Mg2TiGeN4 (space group Pmn21) / DFT (r2SCAN) / mean electron effective mass: 1.40 m_e
trigonal RbCrTe2 (space group No. 164) / r2SCAN+rVV10 / mean electron effective mass: 0.96 m_e
orthorhombic HfTiN2Br2 (space group No. 25) / r2SCAN+rVV10 / mean electron effective mass: 0.54 m_e
monoclinic TmCuW2O8 (space group No. 13) / DFT (r2SCAN) / mean electron effective mass: 3.20 m_e
cubic CaCu3Ga2Nb2O12 (space group No. 201) / DFT (r2SCAN) / mean electron effective mass: 7.50 m_e
cubic LiTl2InCl6 (space group No. 225) / r2SCAN+rVV10 / mean electron effective mass: 0.56 m_e
rhombohedral Tl2Ba(SeO3)2 (space group No. 166) / r2SCAN+rVV10 / mean electron effective mass: 0.90 m_e
orthorhombic BaV10O15 (space group No. 64) / r2SCAN+U / mean electron effective mass: 22.00 m_e
tetragonal K2BaGeSe4 (space group No. 121) / r2SCAN+rVV10 / mean electron effective mass: 0.52 m_e
rhombohedral AgCSO3F3 (silver triflate) (space group No. 148) / r2SCAN+rVV10 / mean electron effective mass: 1.20 m_e
tetragonal Sr3Si4 (space group No. 136) / DFT (r2SCAN) / mean electron effective mass: 0.74 m_e
cubic AcAs (space group No. 225) / r2SCAN+rVV10 / mean electron effective mass: 0.18 m_e
Ca2SnBr6 (space group R-3m) / r2SCAN+rVV10 / mean electron effective mass: 0.51 m_e
rhombohedral MgAl2TiO6 (space group No. 146) / DFT (r2SCAN) / mean electron effective mass: 7.20 m_e
orthorhombic K4Au2SbAs (space group No. 38) / r2SCAN+rVV10 / mean electron effective mass: 0.34 m_e
rhombohedral Ca2PI (space group No. 166) / r2SCAN+rVV10 / mean electron effective mass: 0.47 m_e
orthorhombic NaCuHfSeS2 (space group No. 63) / DFT (r2SCAN) / mean electron effective mass: 0.69 m_e
monoclinic Ca2ZnBiAs (space group No. 11) / r2SCAN+rVV10 / mean electron effective mass: 0.65 m_e
Na2ThTeO6 (space group R-3) / DFT (r2SCAN) / mean electron effective mass: 0.91 m_e
triclinic ZrS2IBr (space group No. 2) / r2SCAN+rVV10 / mean electron effective mass: 3.50 m_e
triclinic Ba8Bi4O17 (space group No. 1) / DFT (r2SCAN) / mean electron effective mass: 0.63 m_e
trigonal Ba3Fe2TiO9 (space group No. 164) / r2SCAN+U / mean electron effective mass: 5.60 m_e
TlOs(SO4)2 (space group C2/m) / DFT (r2SCAN) / mean electron effective mass: 38.00 m_e
monoclinic Li2Tl3InBr6 (space group No. 12) / r2SCAN+rVV10 / mean electron effective mass: 0.48 m_e